Computed values

With optB88-vdW, we obtain for ordered Pt3Al0.5In0.5 (space group P4/mmm, no. 123) (P4/mmm order with 33% unlike pairs) (remark: doubtful: it includes the strain energy of another functional's geometry) an energy relative to the Fm-3m order of -26.81 meV/atom. Calculations on ScCo2Sn (space group Pm-3m) with DFT (LDA) (remark: doubtful) yield an energy relative to the Fm-3m order of 161.3 meV/atom, a Poisson's ratio (Hill average) of 0.303, a longitudinal speed of sound in a polycrystal of 5.202 km/s, a transverse speed of sound in a polycrystal of 2.768 km/s and an elastic Debye temperature of 381.6 K. Calculations on Sr2HgGe (space group Pm-3m, no. 221) with HSEsol (remark: doubtful: it includes the strain energy of another functional's geometry) yield an energy relative to the Fm-3m order of -27.59 meV/atom. With DFT-PBEsol, we obtain for MgZrF6 (space group P4/mmm, no. 123) (P4/mmm order with 67% unlike pairs) an energy relative to the Fm-3m order of 81.74 meV/atom. With DFT-HSE06, we obtain for MnFe3 (space group Pmma, no. 51) (remark: doubtful: it includes the strain energy of another functional's geometry) an energy relative to the Fm-3m order of -4.571 meV/atom. Calculations on ScCu2Zn (space group P4/mmm, no. 123) (P4/mmm order with 33% unlike pairs) with PET-OMAD-S (machine-learned potential) yield an energy relative to the Fm-3m order of 89.88 meV/atom. With DFT (LDA), we obtain for Ir2HgGa (space group P42/mmc, no. 131) (remark: doubtful: it includes the strain energy of another functional's geometry) an energy relative to the Fm-3m order of -27.03 meV/atom. Calculations on Ba2FeNbO6 (space group P4/mmm, no. 123) (P4/mmm order with 33% unlike pairs) with mBEEF (remark: doubtful: it includes the strain energy of another functional's geometry) yield an energy relative to the Fm-3m order of 32.48 meV/atom.